When CdZnNb$_2$S$_7$ [#5] is calculated with PBE, the calculated E$_{gap}$ is 0.7 eV. We ran PBE0@PBE on Mg2CdSnO4 [P4mm] and found that its calculated E$_{gap}$ is 2.1 eV. We ran PW91 on SrGa$_2$H$_2$ [#164] and found that its calculated E$_{gap}$ is 0.0 eV. We ran revPBE on cristobalite-type BAsO$_4$ and found that its calculated E$_{gap}$ is 4.3 eV. When InGa2AlO6 [Cm] (at 12 GPa) is calculated with HSE06@PBE, the calculated E$_{gap}$ is 4.1 eV. We ran revPBE on Li$_2$SrTaNbO$_7$ [#65] and found that its calculated E$_{gap}$ is 2.0 eV. We ran HSE06+D3(BJ) on corundum-type Ga$_2$O$_3$ and found that its calculated E$_{gap}$ is 4.1 eV. In the lab, it shows a band gap of 5.1 eV (α, corundum). When Zn4S3O [P-43m] is calculated with HSE06@PBE, the calculated E$_{gap}$ is 2.2 eV. When a sheet of In2TaNbP4Br4 is calculated with HSE06@PBE, the calculated E$_{gap}$ is 0.8 eV. We ran GW (G₀W₀@PBE) on LuAgZnP$_2$ [#156] (remark: doubtful) and found that its calculated E$_{gap}$ is 0.7 eV. When TiSe2O6 [P21/c] (+1.6% biaxial strain in the (001) plane) is calculated with LDA, the calculated E$_{gap}$ is 2.4 eV. We ran HSEsol on PbGeSi$_4$N$_8$ [#6] and found that its calculated E$_{gap}$ is 2.8 eV. We ran WC on InAlO$_3$ [#12] (+4.5% uniaxial strain parallel to [001]) and found that its calculated E$_{gap}$ is 2.1 eV. We ran SCAN on Hf$_2$Zr$_3$VN$_6$ [#156] and found that its calculated E$_{gap}$ is 0.0 eV. When fcc Hf is calculated with WC, the calculated E$_{gap}$ is 0.0 eV. In experiments on Hf (hcp, P63/mmc), the band gap is 0 eV (a metal, no gap). When ordered Si$_{0.5}$Sn$_{0.5}$ [#186] is calculated with HSE06, the calculated E$_{gap}$ is 0.7 eV. We ran HSE06@PBE on SnSe$_2$ [#122] (cell parameters taken from GeSe$_2$) and found that its calculated E$_{gap}$ is 1.9 eV. As measured, unstrained SnSe2 (phase not stated) has a band gap of 1.0 eV (single crystal, indirect, forbidden transitions, optical absorption). We ran r²SCAN on LiZn$_2$O$_3$ [#15] and found that its calculated E$_{gap}$ is 0.0 eV. We ran rev-vdW-DF2 on TiSn2S4Se2 [P3m1] (+4.5% shear strain between [1-100] and [0001]) and found that its calculated E$_{gap}$ is 0.2 eV. We ran PBEsol on NbTa3P4 [Pm] (-2.4% uniaxial strain along [100]) and found that its calculated E$_{gap}$ is 0.0 eV. We ran PBEsol on rhombohedral Sb [#166] (at a pressure of 0.5 GPa) and found that its calculated E$_{gap}$ is 0.0 eV. When Sb (amorphous) at ambient pressure is measured, the band gap is 0.1 eV. When PdPtGeSi [#6] ((100) plane strained biaxially by -1.5%) is calculated with PBE, the calculated E$_{gap}$ is 0.0 eV. We ran PBEsol on Ca$_2$TiZrO$_6$ [#124] (cell parameters taken from Sr$_2$TiZrO$_6$) and found that its calculated E$_{gap}$ is 2.7 eV. We ran LDA on Ba$_2$OBr$_2$ [#72] (cell parameters taken from Ba$_2$OI$_2$) and found that its calculated E$_{gap}$ is 3.1 eV. We ran PBEsol on Ga4Cl7 [R-3m] (at 4 GPa) and found that its calculated E$_{gap}$ is 2.6 eV. When SnCl4 [P2/c] is calculated with PBE0@PBE, the calculated E$_{gap}$ is 4.4 eV. We ran RPBE on AuIn2 [I4/mmm] and found that its calculated E$_{gap}$ is 0.0 eV. Measurements on AuIn2 (Fm-3m) find a band gap of 0 eV (a metal, no gap). When cubic CsSnBr$_3$ [#221] is calculated with rSCAN, the calculated E$_{gap}$ is 0.6 eV. We ran PBE+D4 on Ga$_4$Al$_3$N$_4$P$_3$ [#8] and found that its calculated E$_{gap}$ is 0.4 eV. When Ga2Al5As7 [C2] (+1.5% biaxial strain in the (100) plane) is calculated with PBE0@PBE, the calculated E$_{gap}$ is 2.5 eV. We ran HSE06+D3(BJ)-ATM on GeSiN$_2$O [#9] and found that its calculated E$_{gap}$ is 5.4 eV. When a sheet of W2Mo2Se3STe4 (+1.5% biaxial strain in its plane) is calculated with PBEsol, the calculated E$_{gap}$ is 1.0 eV.